DFT results

Task: estimate the GGA-PBEsol result for LiSr2Rh3 (R-3m).
Answer: energy of formation -0.17 eV/atom

Q: What does r2SCAN meta-GGA give for KAgPdBr6 (R3, rhombohedral)?
A: The energy of formation is -0.72 eV/atom.

Task: estimate the r2SCAN meta-GGA result for MoBe (Pm-3m, cubic).
Answer: energy of formation 0.23 eV/atom

Q: What does r2SCAN+rVV10 give for SnBiAsTe (R-3m, rhombohedral)?
A: The energy of formation is -0.14 eV/atom.

Q: What does r2SCAN+U give for MnPd2F6 (P2)?
A: The energy of formation is -1.91 eV/atom.

Q: What does r2SCAN+rVV10 give for Rb2LiTaO4 (Cmc2_1, orthorhombic)?
A: The energy of formation is -2.52 eV/atom.

Task: estimate the r2SCANh result for strontium pyrotantalate (Sr2Ta2O7) (Cmcm, orthorhombic).
Answer: energy of formation -3.34 eV/atom

Q: What does r2SCAN meta-GGA give for LaCrGe3 (P6_3/mmc, hexagonal)?
A: The energy of formation is -0.50 eV/atom.

Q: What does r2SCAN meta-GGA give for Li5Nb3O6F2 (Cm) (no spin)?
A: The energy of formation is -2.66 eV/atom.

Q: What does r2SCAN+D4 give for Hg2P2Se6 (C2/c, monoclinic)?
A: The energy of formation is -0.19 eV/atom.

Task: estimate the r2SCAN meta-GGA result for Pb2TiTcO6 (Pc, monoclinic).
Answer: energy of formation -2.02 eV/atom

Q: What does r2SCAN meta-GGA give for rhombohedral perovskite LaCuO3?
A: The energy of formation is -2.27 eV/atom.

Task: estimate the r2SCAN+U result for Li4Fe2Zr2O9 (Pmma, orthorhombic).
Answer: energy of formation -2.65 eV/atom

Q: What does GGA-PBE give for alpha-plumbic oxide?
A: The energy of formation is -0.79 eV/atom.
Measurements on PbO2 (Pbcn) find a formation enthalpy of -265.77 kJ/mol (α, orthorhombic, 298 K).

Q: What does r2SCAN+rVV10 give for HfTa3Se2 (P4mm, tetragonal)?
A: The energy of formation is -0.71 eV/atom.

Q: What does r2SCAN+rVV10 give for ordered Na0.5Li0.5FeSe2 (I-4, tetragonal)?
A: The energy of formation is -0.74 eV/atom.